Computed values

neutral aqueous hydrolysis of Si(SiH3)3-H (a molecular model of silicon) at the Si–H bond, 4 further explicit waters, in pure water, associative path by r²SCAN-D4/SMD//B3LYP-D4 (remark: this method missed its lab check; the change with temperature is unreliable) => log10(k_Eyring/s⁻¹) per bond at 80 °C in pure water -5.1, log10(k_Eyring/s⁻¹) per bond at 160 °C in pure water -3.6